BEEF-vdW predicts that Mg2La3Sn (No. 65) (+1.2% uniaxial strain along [010]) has a density of states within about 0.2 eV of the Fermi level of 1.020 states/eV per atom, an energy relative to the unstrained cell of 0.343 meV/atom and a uniaxial stress, positive in tension of 0.308 GPa.
r²SCAN gives Hf2Pd2SiGe3 (No. 38) a density of states within about 0.2 eV of the Fermi level of 0.246 states/eV per atom.
r²SCAN predicts that Nb3Cr2Mo3 (No. 71) (on the lattice of Nb3W2Mo3) has a density of states within about 0.2 eV of the Fermi level of 0.564 states/eV per atom.
LDA (VWN) gives Nb2TiSiC4 (No. 156) a density of states within about 0.2 eV of the Fermi level of 0.492 states/eV per atom.
TM gives SrMgAg2In2 (P-3m1) (-0.5% biaxial strain in the (0001) plane) a density of states within about 0.2 eV of the Fermi level of 0.426 states/eV per atom and a mean in-plane stress, positive in tension of -0.732 GPa.
LAK gives ordered Hf0.2Zr0.8N (No. 139) (+1.2% biaxial strain in the (001) plane) a density of states within about 0.2 eV of the Fermi level of 0.328 states/eV per atom.
WC gives ReCo2Si (Fm-3m) a density of states within about 0.2 eV of the Fermi level of 1.705 states/eV per atom, a mean Fermi velocity of 1.552 10⁵ m/s, a spin polarisation near the Fermi level of -47.79 % and a largest spin moment on one atom of 1.018 μB.
GGA-PBEsol gives ZnSc2GeO6 (P4/mmm) a density of states within about 0.2 eV of the Fermi level of 0.142 states/eV per atom.
GGA-PBEsol gives EuPt (No. 194) a density of states within about 0.2 eV of the Fermi level of 4.144 states/eV per atom, a mean Fermi velocity of 0.592 10⁵ m/s, a spin polarisation near the Fermi level of 90.92 %, a shear modulus (Hill average) of 29.41 GPa, a Young's modulus (Hill average) of 78.66 GPa and an elastic constant C11 of 104.7 GPa.
optB88-vdW gives ordered Ge0.75Sn0.25 (No. 225) a density of states within about 0.2 eV of the Fermi level of 0.591 states/eV per atom.
GGA-PBEsol gives YZnIn (No. 194) a density of states within about 0.2 eV of the Fermi level of 0.603 states/eV per atom and an energy relative to the C2/m structure of -13.22 meV/atom.
LDA predicts that Au2In2Sb (No. 164) (-1% biaxial strain in the (0001) plane) (remark: doubtful) has a density of states within about 0.2 eV of the Fermi level of 0.378 states/eV per atom.